Computed values

crystal; case; functional; remark; shortest Al-Ni distance (adsorbate Al, surface Ni) [Å]; d_min(Al_ads-Al_surf) [Å]; max. Al-C bond length (adsorbate) [Å]; max. C-H bond length (adsorbate) [Å]
adsorbed Al(CH3)2 on NiAl(110) (mixed Al/Ni termination, CH3 precoverage 7.5 nm⁻²); A = 0.94 nm²; rev-vdW-DF2; "the layer rearranges into a higher form than its reference, and a lower one may exist; an adsorbed state may be short-lived; the layer has a lower arrangement that the search missed"; 2.37; 3.12; 2.00; 1.11